Simulation summary

compound & symmetry & system & method & remark & surface energy per unit area [J/m2] \\
\hline
Zr$_2$Hf$_3$Si$_4$(112) surface & P4$_1$2$_1$2, no. 92 & - & r2SCAN & - & 2.22 \\
inverse perovskite AlSc$_3$C(210) surface & - & - & r2SCAN+rVV10 & - & 2.13 \\
Li2CuSb & F-43m & (110) surface & r2SCAN+rVV10 & - & 0.72 \\
Y$_4$Se$_7$(211) surface & P$\bar{4}$b2, no. 117 & - & r2SCAN+rVV10 & - & 0.80 \\
SnHgAg$_2$Se$_3$S(001) surface & P1, no. 1 & - & r2SCAN+rVV10 & may be polar & 0.44 \\
SrZrSe$_3$ (strontium zirconium selenide) & Pnma, no. 62 & (001) slab & r2SCAN & - & 0.43 \\
orthorhombic CaVO3 & Pnma & (110) surface & r2SCAN+U+rVV10 & perhaps lowered by a distortion & 1.26 \\
InMg$_3$(0001) surface & P6$_3$/mmc, no. 194 & - & r2SCAN+rVV10 & - & 0.63 \\
Pt$_3$Pd$_2$Sr(11$\bar{2}$0) surface & P6/mmm, no. 191 & - & r2SCAN & - & 1.62 \\
AlFe$_3$Y$_2$(10$\bar{1}$1) surface & R$\bar{3}$m, no. 166 & - & r2SCAN & - & 1.64 \\
Zr$_3$SrN$_4$(100) surface & Pm$\bar{3}$m, no. 221 & - & r2SCAN+rVV10 & - & 0.94 \\
Sn$_2$Hg$_3$Ag$_4$Se$_9$(01$\bar{1}$) surface & P1, no. 1 & - & r2SCAN & - & 0.25 \\
BeTa(010) surface & Cmcm, no. 63 & - & PBEsol & - & 2.94 \\
Ca$_4$As$_2$S(112) surface & I$\bar{4}$2d, no. 122 & - & r2SCAN & may be polar & 0.75 \\
Al$_{27}$Cu$_9$As$_{18}$Se$_{17}$S(001) surface & Pmm2, no. 25 & - & r2SCAN & - & 0.56 \\
NbCoRu & Imma & (013) surface & r2SCAN & - & 2.64 \\
ZrGa & Cmcm & (111) surface & r2SCAN & - & 1.69 \\
Pd$_2$Hf(112) surface & I4/mmm, no. 139 & - & r2SCAN & - & 1.81 \\
RhMo$_2$B$_2$(120) surface & Pnnm, no. 58 & - & r2SCAN & - & 3.05 \\
Ni$_3$B (trinickel boride) & Pnma, no. 62 & (121) slab, without spin polarization & r2SCAN+rVV10 & - & 2.97 \\
gamma titanium aluminide(100) surface & - & - & r2SCAN+rVV10 & - & 2.28 \\
InRu$_5$Hf$_4$(105) surface & P4/mmm, no. 123 & - & r2SCAN & - & 2.45 \\
K$_3$Na$_8$Fe(NO$_3$)$_2$(SO$_4$)$_6$·6H$_2$O(0001) surface & R$\bar{3}$, no. 148 & - & r2SCAN+U+rVV10 & - & 0.36 \\
InBa$_3$N(221) surface & Pm$\bar{3}$m, no. 221 & - & r2SCAN & - & 0.33 \\